{"compound": "Cd₂Se₇O₁₆", "space_group": "#1", "system": "temperature: 300", "method": "r²SCAN", "c-axis lattice thermal conductivity at 300 K from the Boltzmann transport equation with r2SCAN [W/(m K)]": 0.65}
{"compound": "sillenite Bi₁₂AlO₂₀", "method": "r²SCAN", "formation energy [eV per atom]": -1.40}
{"compound": "Sm₂O₂(O₂)", "space_group": "#164", "method": "r²SCAN", "V/N [Å³/atom]": 14.7}
{"compound": "KInSb₃P", "space_group": "#11", "method": "AMSET without the carriers' screening of phonons (r2SCAN's bands fitted to HSE06's, with spin-orbit coupling)", "electron drift mobility μ computed using AMSET at a carrier density of 10¹⁹ cm⁻³ and 300 K [cm²/(V s)]": 120}
{"compound": "NiZn2", "space_group": "Cmcm", "method": "r²SCAN", "V/N [Å³/atom]": 12.2}
{"compound": "FePd₃", "space_group": "#194", "method": "r²SCAN", "G-modulus [GPa]": 49, "Young's modulus of elasticity [GPa]": 134}
{"compound": "Ir2Pt3P10", "space_group": "P21/c", "system": "(001) surface", "method": "r²SCAN", "E_surf [J/m2]": 1.75}
{"compound": "L-SbOF", "space_group": "#62", "method": "HSE06", "theoretical band gap [eV]": 4.43}
{"compound": "PbNb₂O₆", "space_group": "#160", "method": "r²SCAN", "net magnetic moment μ [Bohr magnetons per atom]": 0.00}
{"compound": "Sr4Re6O19", "space_group": "I23", "method": "HSE06", "theoretical band gap [eV]": 0.00}
{"compound": "NiTa₂O₆", "space_group": "#150", "method": "r2SCAN+U", "G-modulus [GPa]": 97, "Young's modulus of elasticity [GPa]": 251}
{"compound": "Tl2In10Ge3Te19", "space_group": "C2", "method": "r2SCAN+rVV10", "net magnetic moment μ [Bohr magnetons per atom]": 0.00}